Q: What does r²SCAN+D3(BJ)-ATM give for a neutral v_Te center (site 2 of 7) in ordered ZnSe0.125Te0.875 [P3m1, no. 156] (48-atom supercell, elemental reference states) (remark: doubtful: it includes the strain energy of another functional's geometry)?
A: The formation energy is 3.56 eV.

Q: What does HSE06 give for a neutral O vacancy (5-fold site) in Mg6GaO8 [Fm-3m] (30-atom cell, from the pure elements) (remark: doubtful: it includes the strain energy of another functional's geometry)?
A: The formation energy is -1.06 eV.

Q: What does PBEsol give for a neutral v_Pd center in Y3Pd2Si3 [P21/m, no. 11] (32-atom supercell, elemental reference states)?
A: The formation energy is 2.74 eV.

Q: What does PET-MAD-S 1.6 (machine-learned potential) give for a neutral Mg_Si center in BaMg4GeSi2 [P4/mmm, no. 123] (32-atom supercell, elemental reference states)?
A: The formation energy is 1.76 eV.